DFT results

CH2CHC(O)CHCCHC adsorbed on Ru(0001) | rev-vdW-DF2 | net Bader charge on the adsorbate: -1.48 e | work function change on adsorption (one adsorbate per 1.02 nm²): -0.62 eV | highest harmonic wavenumber of the adsorbate: 3055 cm-1
HCl adsorbed on the clean NiAl(110) surface, molecular adsorption, coverage 1.08 nm⁻² | r²SCAN+rVV10 | net Bader charge on the adsorbate: -0.09 e | work function change on adsorption: 0.46 eV
1,2,4-triazole adsorbed on amorphous SiO2 with 4.1 OH per nm², coverage 0.69 per nm², intact | r²SCAN+rVV10 (remark: distant slab atoms move, so it may depend on the cell's size; one small patch, and a learned potential made the glass; the surface is metastable, as it has a lower form) | net Bader charge on the adsorbate: 0.07 e | vacuum level shift on adsorption: -0.15 eV
Rh(acac)(CO)2 adsorbed on Rh(111) precovered with 5.1 O per nm², 1.57 nm² cell, acac: acetylacetonate | rev-vdW-DF2 | net Bader charge on the adsorbate: -0.03 e | work function change on adsorption: -0.66 eV | highest harmonic wavenumber of the adsorbate: 3063 cm-1
enol tautomer of acetylacetone adsorbed on bare Pt(111), molecular adsorption, coverage 0.94 nm⁻² | r²SCAN+rVV10 | net Bader charge on the adsorbate: -0.04 e | work function change on adsorption: -1.11 eV
COH adsorbed on Si-terminated NiSi2(111) | rev-vdW-DF2 | net Bader charge on the adsorbate: -1.25 e | work function change on adsorption (one adsorbate per 1.15 nm²): -0.08 eV | highest harmonic wavenumber of the adsorbate: 3587 cm-1
SiHN(C(CH3)(NCH3))(CH3) adsorbed on Si-terminated MnP-type RhSi(011) (axes b < a < c) | rev-vdW-DF2 | net Bader charge on the adsorbate: 0.34 e | work function change on adsorption (one adsorbate per 1.58 nm²): -1.22 eV | highest harmonic wavenumber of the adsorbate: 3085 cm-1
Ti(N(CH3)2)2(NH2)Cp adsorbed on N/Ti-terminated TiN(100) | rev-vdW-DF2 (remark: some starts fell apart, so it may be short-lived) | net Bader charge on the adsorbate: -0.71 e | work function change on adsorption (one adsorbate per 1.34 nm²): 0.13 eV | highest harmonic wavenumber of the adsorbate: 3470 cm-1
CO* on C-precovered Ir(111), 3.9 C nm⁻², slab area 1.03 × 10⁻¹⁴ cm² per cell | rev-vdW-DF2 (remark: the search may have missed a lower arrangement of the layer) | net Bader charge on the adsorbate: -0.07 e | work function change on adsorption: 0.05 eV | highest harmonic wavenumber of the adsorbate: 2023 cm-1
SiFCH3/NiSi(111) with mixed Ni/Si termination | rev-vdW-DF2 | net Bader charge on the adsorbate: 0.06 e | work function change on adsorption (one adsorbate per 1.16 nm²): -0.21 eV | highest harmonic wavenumber of the adsorbate: 3039 cm-1
SiH2/CoSi2(110) with mixed Co/Si termination | rev-vdW-DF2 | net Bader charge on the adsorbate: -0.03 e | work function change on adsorption (one adsorbate per 1.21 nm²): -0.18 eV | highest harmonic wavenumber of the adsorbate: 2129 cm-1
NO adsorbed on Si(100)-(2×1), with one OH and one H on each dimer, and every OH on the same side of the row, coverage 0.85 per nm², intact | r²SCAN+rVV10 (remark: at best metastable, as a reacted form is lower in r2SCAN+rVV10) | net Bader charge on the adsorbate: -0.01 e | vacuum level shift on adsorption: 0.05 eV | magnitude of the adsorbate's Hirshfeld spin moment: 0.94 μB
CHF3 adsorbed on AlN(0001), with NH2 on three in four of the top Al atoms and NH3 on the rest, coverage 1.00 per nm², intact | r²SCAN+rVV10 (remark: the slab has an unscreened polarization field) | net Bader charge on the adsorbate: -0.03 e | vacuum level shift on adsorption: 0.43 eV
iPrOH adsorbed on hydroxylated monoclinic ZrO2(-111), with 4.5 bridging OH per nm², molecular adsorption, coverage 0.75 nm⁻² | r²SCAN+rVV10 (remark: a bond of the surface opens) | net Bader charge on the adsorbate: 0.00 e | vacuum level shift on adsorption: -0.26 eV
CH3C(CH)CH3/CoAl(110) with mixed Al/Co termination | rev-vdW-DF2 | net Bader charge on the adsorbate: -0.79 e | work function change on adsorption (one adsorbate per 0.91 nm²): -0.57 eV | highest harmonic wavenumber of the adsorbate: 2998 cm-1
CH3C(C)CH/Mo(110) adsorption system | rev-vdW-DF2 | net Bader charge on the adsorbate: -1.53 e | work function change on adsorption (one adsorbate per 1.12 nm²): -0.48 eV | highest harmonic wavenumber of the adsorbate: 3028 cm-1
HCl adsorbed on Si0.5Ge0.5(100)-(2×1), with one H on each dimer atom, coverage 0.82 per nm², intact | r²SCAN+rVV10 (remark: one random arrangement of the alloy) | net Bader charge on the adsorbate: -0.03 e | vacuum level shift on adsorption: 0.10 eV
atomic H adsorbed on fluorinated α-Al2O3(0001), with 15.3 bridging F per nm², surface coverage 0.73 /nm² | r²SCAN+rVV10 | net Bader charge on the adsorbate: 0.01 e | vacuum level shift on adsorption: 0.01 eV | magnitude of the adsorbate's Hirshfeld spin moment: 0.94 μB
CF3COOH/H(1 ML, fcc)/Co(0001), molecular adsorption, coverage 1.19 nm⁻² | r²SCAN+rVV10 (remark: at best metastable, as a reacted form is lower in r2SCAN+rVV10) | net Bader charge on the adsorbate: -0.04 e | work function change on adsorption: 0.13 eV | magnitude of the adsorbate's Hirshfeld spin moment: 0.00 μB
XeF2 adsorbed on amorphous Si3N4 with 4.3 NH2 and 4.3 NH per nm², coverage 0.86 per nm², intact | r²SCAN+rVV10 (remark: one small patch, and a learned potential made the glass; the surface is metastable, as it has a lower form; at best metastable, as a reacted form is lower in r2SCAN+rVV10) | net Bader charge on the adsorbate: -0.04 e | vacuum level shift on adsorption: 0.07 eV
adsorbed CH3CH on Al-terminated θ-CuAl2(001) | rev-vdW-DF2 | net Bader charge on the adsorbate: -1.39 e | work function change on adsorption (one adsorbate per 1.46 nm²): -0.06 eV | highest harmonic wavenumber of the adsorbate: 2959 cm-1
BF3/θ-TaN(0001), bare Ta termination, molecular adsorption, coverage 1.12 nm⁻² | r²SCAN+rVV10 (remark: the surface is metastable, as it has a lower form) | net Bader charge on the adsorbate: -1.08 e | work function change on adsorption: -0.14 eV
Co(CH2CHCH2) on Co/Si-terminated CoSi(100) with 15.4 preadsorbed Si atoms per nm², slab area 1.17 × 10⁻¹⁴ cm² per cell | rev-vdW-DF2 (remark: the surface itself rearranges; the layer rearranges into a higher form than its reference, and a lower one may exist) | net Bader charge on the adsorbate: -1.05 e | work function change on adsorption: -0.39 eV | highest harmonic wavenumber of the adsorbate: 3115 cm-1
cyclo[CCHCHCHCHCH] on Si-terminated tetragonal WSi2(112) | rev-vdW-DF2 | net Bader charge on the adsorbate: -0.67 e | work function change on adsorption (one adsorbate per 1.24 nm²): -0.31 eV | highest harmonic wavenumber of the adsorbate: 3097 cm-1